Crystal; Space group; Case; Functional; Average DOS within approximately ±0.2 eV of the Fermi level [states/eV per atom]
monoclinic Nb1 S4 Se2 Sn2; C2/m; +1.5% biaxial strain in the (001) plane; TM; 0.274